First-principles data

* Hf<sub>5</sub>SiN<sub>8</sub> in R-3m, no. 166: PBE (remark: doubtful) directional harmonic mean hole mass ⟨1/m<sub>h</sub>*⟩⁻¹ 0.629 m0
* SrCaHf<sub>2</sub>O<sub>6</sub> in Amm2, no. 38: PBEsol directional harmonic mean hole mass ⟨1/m<sub>h</sub>*⟩⁻¹ 0.904 m0
* In<sub>2</sub>ScAlN<sub>4</sub> in Cm, no. 8, -1% strain applied along the [100] axis: PBE directional harmonic mean hole mass ⟨1/m<sub>h</sub>*⟩⁻¹ 1.315 m0, energy relative to the unstrained structure 0.752 meV atom⁻¹, tension-positive uniaxial stress -1.659 GPa
* GaAl2As3 in P3m1, -0.8% uniaxial strain along [1-100]: PBEsol directional harmonic mean hole mass ⟨1/m<sub>h</sub>*⟩⁻¹ 0.173 m0, energy relative to the unstrained structure 0.516 meV atom⁻¹, tension-positive uniaxial stress -0.863 GPa